First-principles data

Formula; Space group; Functional; Result; measured
Ca3LaAu2; Pmc21; r2SCAN; "mass per unit volume 5.97 g cm⁻³; signed distance to the hull of all other phases (positive above) 27 meV per atom; E_coh per atom 3.45 eV atom⁻¹; DOS(EF) 0.63 per eV per atom"; -
cubic Pu6In2C; Fm-3m; r2SCAN; "mass per unit volume 12.52 g cm⁻³; signed distance to the hull of all other phases (positive above) -36 meV per atom; E_coh per atom 3.98 eV atom⁻¹; DOS(EF) 0.71 per eV per atom"; -
rhombohedral Mn3FeSi4; R3; r2SCAN; "mass per unit volume 5.96 g cm⁻³; signed distance to the hull of all other phases (positive above) 21 meV per atom; E_coh per atom 4.44 eV atom⁻¹; DOS(EF) 0.29 per eV per atom"; -
Ca3GaAs3; Pnma; r2SCAN; "mass per unit volume 4.01 g cm⁻³; signed distance to the hull of all other phases (positive above) -22 meV per atom; E_coh per atom 3.73 eV atom⁻¹"; density 4.02 g/cm³ (orthorhombic, calculated from X-ray cell)